First-principles data

CuBr with Li impurities at 10^15.1 cm⁻³, grown at 280 °C under conditions corresponding to 0.86 on a scale from anion-poor (0) to anion-rich (1); VASP (PBEsol with hybrid band edges); log10 of the hole concentration in cm⁻³: 15.78; acceptor ionization energy: 0.238 eV; log10 of the compensating charge density in cm⁻³: 19.73; dopant chemical potential relative to saturation: -0.761 eV
SrSnN2 (strontium tin nitride) (I-42d); r2SCAN meta-GGA; magnetic moment per atom: 0.00 μB/atom
HO–Si(O)–S–Si–OH surface dimer at +0.5% strain; GGA-PBE; energy cost of strain and steric crowding: 0.59 eV per dimer; IE: 5.68 eV
Ta4Si3As5 (P-42m); r2SCAN meta-GGA; E_form: -0.48 eV/atom
scheelite-type zirconium silicate; HSE06 hybrid DFT; calculated bandgap energy: 5.98 eV; vs experimental value: ZrSiO4 (amorphous): band gap = 6.0 eV
Ba3Cu2H8 (R-3m); r2SCAN meta-GGA; magnetic moment per atom: 0.00 μB/atom
L21 Au2ZrIn, (211) surface plane; r2SCAN meta-GGA; workfunction: 4.12 eV
barium hydride (Pnma); HSE06 hybrid DFT; calculated bandgap energy: 3.83 eV